First-principles data

Compound  Case  Method  Remark  Result
the aqueous equilibrium [Pt(H2O)4]²⁺ + SO4²⁻ ⇌ [Pt(SO4)(H2O)3] + H2O  ligand, in any protonation state: sulfate  LC-ωPBE-D3(BJ)/SMD//B3LYP-D4 with no outer waters  the same calculation in ωB97M-V/SMD missed its lab check; the method's mean absolute error on like measurements is 8.8 log units  log10 of the complex formation constant at 25 °C 15.5
[Ag(H2O)4]⁺ + Cl⁻ ⇌ [AgCl(H2O)3] + H2O in water  -  PBE0-D3(BJ)/SMD//B3LYP-D4 with 12 explicit outer waters  the same calculation in ωB97M-V/SMD missed its lab check; the method's mean absolute error on like measurements is 2.2 log units  log10 of the complex formation constant at 25 °C 2.8
formation of [Sc(HO2)2(H2O)4]⁺ from [Sc(HO2)(H2O)5]²⁺ and HO2⁻ with release of H2O in aqueous solution  ligand, in any protonation state: peroxide  ωB97M-V/SMD//B3LYP-D4 with 12 explicit outer waters  this method missed its lab check; the method's mean absolute error on like measurements is 1.8 log units  log10 of the complex formation constant at 25 °C 7.2; standard molar Gibbs energy of reaction at 25 °C -41.1 kJ/mol
aqueous equilibrium [Cr(H2O)6]³⁺ + C2H4O7P2⁴⁻ ⇌ [Cr(C2H4O7P2)(H2O)4]⁻ + 2 H2O  ligand, in any protonation state: 1-hydroxyethane-1,1-diphosphonate  r²SCAN-D4/SMD//B3LYP-D4 with 12 explicit outer waters  the same calculation in ωB97M-V/SMD missed its lab check; the method's mean absolute error on like measurements is 1.9 log units  log10 of the complex formation constant at 25 °C 21.2
aqueous equilibrium [ZnF3(H2O)2]⁻ + F⁻ ⇌ [ZnF4]²⁻ + 2 H2O  -  r²SCAN-D4/SMD//B3LYP-D4 with no outer waters  the same calculation in ωB97M-V/SMD missed its lab check; the method's mean absolute error on like measurements is 8.8 log units  log10 of the complex formation constant at 25 °C 11.6
anation of aqueous [GaCl(H2O)5]²⁺ by Cl⁻ yielding [GaCl2(H2O)4]⁺ + H2O  -  ωB97M-V/SMD//B3LYP-D4 with 12 explicit outer waters plus a DLPNO-CCSD(T) correction found without them  the same calculation in ωB97M-V/SMD missed its lab check; the method's mean absolute error on like measurements is 2.3 log units  log10 of the complex formation constant at 25 °C 1.3
the aqueous equilibrium [TiF4(H2O)2]⁻ + F⁻ ⇌ [TiF5(H2O)]²⁻ + H2O  -  ωB97M-V/SMD//B3LYP-D4 with no outer waters  this method missed its lab check; the method's mean absolute error on like measurements is 8.1 log units  log10 of the complex formation constant at 25 °C 9.2; standard molar Gibbs energy of reaction at 25 °C -52.5 kJ/mol
displacement of 3 H2O from [Ca(H2O)8]²⁺(aq) by C2H4NO2⁻(aq) to form [Ca(C2H4NO2)(H2O)5]⁺(aq)  ligand, in any protonation state: glycinate  ωB97M-V/SMD//B3LYP-D4 with 12 explicit outer waters  this method missed its lab check; the method's mean absolute error on like measurements is 1.8 log units  log10 of the complex formation constant at 25 °C 1.3; standard molar Gibbs energy of reaction at 25 °C -7.5 kJ/mol